Calculated properties

DFT (PBEsol) run on boron-doped wurtzite AlN (16.7% of cation sites), (0001) film, equibiaxial strain +3%, one SQS realization (Al40B8N48), lowest unconstrained path found for polarization switching in 48 f.u. (remark: not checked against measurements) finished: polarisation switching barrier = 66.3 meV per formula unit
DFT (r2SCAN) run on wurtzite AlN with Zn on 8.33% of the cation sites and Si on 8.33% of the cation sites, (0001) film at -3% biaxial strain, one quasi-random Al40Zn4Si4N48 cell, lowest unconstrained path found for polarization reversal in 48 formula units (remark: not checked against measurements) finished: polarisation switching barrier = 92.6 meV per formula unit
HSE06 on r2SCAN+rVV10 geometries run on Ti-alloyed polar Pca2₁ HfO2 with Ti on 6.25% of cation sites, (111) film, equibiaxial strain -1%, one SQS realization (Hf30Ti2O64), lowest unconstrained path found for polarization switching in 32 f.u. (remark: not checked against measurements) finished: polarisation switching barrier = 36.7 meV per formula unit
DFT (LDA) run on polar orthorhombic (Pca2_1) ZrO2, Al on 6.25% of cation sites, compensating O vacancies on 1.56% of O sites, uncompensated O vacancies on 1.56% of O sites, stress-free boundary conditions, one quasirandom Zr30Al2O62 simulation cell, whole-cell polarization switching that swaps polar and spacer layers (remark: not checked against measurements) finished: polarisation switching barrier = 50.7 meV per formula unit, end-point energy difference of the switching path (final minus initial) at fixed dopant arrangement = 46.8 meV per formula unit, spontaneous polarisation along c, taken as half the switched charge = 47.2 μC/cm2
DFT (LDA) run on orthorhombic Pca2₁ ZrO2, (111)-oriented film under -1% epitaxial (biaxial) strain, coherent switching in which polar and spacer layers interchange (remark: not checked against measurements) finished: polarisation switching barrier = 38.3 meV per formula unit, spontaneous polarisation along c, taken as half the switched charge = 58.5 μC/cm2
DFT (r2SCAN) run on yttrium-doped wurtzite Al0.75Sc0.25N (2.08% of cation sites), σ = 0, Al35Sc12YN48 SQS (one configuration), homogeneous P reversal, wurtzite → h-BN-like → inverted wurtzite (remark: not checked against measurements) finished: polarisation switching barrier = 132.0 meV per formula unit, end-point energy difference of the switching path (final minus initial) at fixed dopant arrangement = 8.3 meV per formula unit
DFT (PBEsol) run on orthorhombic Pca2₁ HfO2, stress-free, uniform polarization reversal through the tetragonal structure (remark: not checked against measurements) finished: polarisation switching barrier = 79.8 meV per formula unit
DFT (PBEsol) run on indium-doped wurtzite GaN (33.3% of cation sites), biaxially strained (-3%) (0001) film, single Ga32In16N48 SQS, coherent polarization reversal through the layered hexagonal phase (remark: not checked against measurements) finished: polarisation switching barrier = 594.3 meV per formula unit, end-point energy difference of the switching path (final minus initial) at fixed dopant arrangement = 0.1 meV per formula unit, spontaneous polarisation along c, taken as half the switched charge = 137.0 μC/cm2
DFT (LDA) run on polar orthorhombic (Pca21) ZrO2 with La on 6.25% of the cation sites and compensating vacancies on 1.56% of the O sites, with the dopants filling adjacent cation planes in turn, normal to the polar phase's b axis, stress: 0, cell: Zr30La2O63, polarization switching: homogeneous, path: via tetragonal (remark: not checked against measurements) finished: polarisation switching barrier = 36.5 meV per formula unit, end-point energy difference of the switching path (final minus initial) at fixed dopant arrangement = 21.1 meV per formula unit, spontaneous polarisation along c, taken as half the switched charge = 49.0 μC/cm2
HSE06 on r2SCAN+rVV10 geometries run on lanthanum-doped wurtzite Al0.67Sc0.33N (8.33% of cation sites), biaxially strained (+3%) (0001) film, single Al28Sc16La4N48 SQS, coherent polarization reversal through the layered hexagonal phase (remark: not checked against measurements) finished: polarisation switching barrier = 146.5 meV per formula unit
DFT (r2SCAN) run on Ga,F-codoped polar orthorhombic ZrO2 (Pca2₁) with Ga on 6.25% of cation sites and F on 3.12% of anion sites, zero stress, single Zr30Ga2O62F2 SQS, lowest-energy unconstrained switching path found, 32 f.u. reversed (remark: not checked against measurements; its saddle is one of uniform reversal) finished: polarisation switching barrier = 31.6 meV per formula unit
HSE06 on r2SCAN+rVV10 geometries run on wurtzite AlN with Sc on 25% of the cation sites, (0001) film at +3% biaxial strain, one quasi-random Al36Sc12N48 cell, lowest unconstrained path found for polarization reversal in 48 formula units (remark: not checked against measurements) finished: polarisation switching barrier = 54.0 meV per formula unit
r2SCAN+rVV10 run on gadolinium-doped wurtzite GaN (16.7% of cation sites), biaxially strained (+2%) (0001) film, single Ga40Gd8N48 SQS, coherent polarization reversal through the layered hexagonal phase (remark: not checked against measurements) finished: polarisation switching barrier = 376.3 meV per formula unit, end-point energy difference of the switching path (final minus initial) at fixed dopant arrangement = 2.4 meV per formula unit
HSE06 on r2SCAN+rVV10 geometries run on Y-doped polar orthorhombic ZrO2 (Pca2₁) with Y on 6.25% of cation sites and charge-compensating vacancies on 1.56% of O sites, (111) thin film, in-plane biaxial strain +1%, one Zr30Y2O63 quasirandom supercell, homogeneous ferroelectric switching along the Pbcm path in which O²⁻ penetrates the cation planes (remark: not checked against measurements) finished: polarisation switching barrier = 170.2 meV per formula unit
DFT (LDA) run on wurtzite Al0.67Sc0.33N with 6.25% Be on the cation sublattice compensated by V_N on 2.08% of N sites, zero stress, single Al29Sc16Be3N47 SQS, lowest-energy unconstrained switching path found, 48 f.u. reversed (remark: not checked against measurements) finished: polarisation switching barrier = 49.4 meV per formula unit
r2SCAN+rVV10 run on wurtzite GaN with B on 2.08% of the cation sites, stress-free, one quasi-random Ga47BN48 cell, lowest unconstrained path found for polarization reversal in 48 formula units (remark: not checked against measurements) finished: polarisation switching barrier = 120.1 meV per formula unit